First-principles data

DFT (r2SCAN) gives FeCoPd4Ni5 (Cm) (-3% biaxial strain in the (001) plane) a volume of 12.1 Å³ per atom.
MS-B86bl gives LuZrSi2 (Amm2) a density of states within about 0.2 eV of the Fermi level of 0.406 states/eV per atom and a mean Fermi velocity of 4.142 10⁵ m/s.
WC gives HfFePd6 (P4/mmm) a density of states within about 0.2 eV of the Fermi level of 0.478 states/eV per atom, a spin polarisation near the Fermi level of -14.91 % and a largest spin moment on one atom of 3.406 μB.
hybrid DFT (HSE06) predicts that As3N5 (C2/c) has a volume of 15.2 Å³ per atom.
hybrid DFT (HSE06) gives CoRh3Cu4Al8 (Imm2) (+1.5% biaxial strain in the (001) plane) a density of states within about 0.4 eV of the Fermi level of 0.087 states/eV per atom.
SevenNet-0 (machine-learned potential) gives La4In5Te13 (Pbam) a volume of 34.3 Å³ per atom.
r2SCAN-L predicts that TiTaRu2Al4 (P4mm) has a formation energy of -0.35 eV per atom.
MS1 gives HfSnPt2Te8 (C2/m) a density of states within about 0.4 eV of the Fermi level of 0.326 states/eV per atom.
mTASK gives C9H4IN3S2 (P21/c) a computed smallest direct gap of 2.304 eV.
GW (G₀W₀@PBE) predicts that NaBaTiBiO6 (F-43m) (+1% biaxial strain in the (001) plane) has a computed band gap of 2.28 eV.
LAK predicts that Ca3SeO6 (R-3) has a formation energy of -2.40 eV per atom.
hybrid DFT (HSE06) predicts that CdGeN2 (I-42d) has a volume of 13.0 Å³ per atom.